Calculated properties

We ran hybrid DFT (HSE06) on Nb3As2P [Imm2] (remark: doubtful: it includes the strain energy of another functional's geometry) and found that its formation energy is -1.0 eV/atom.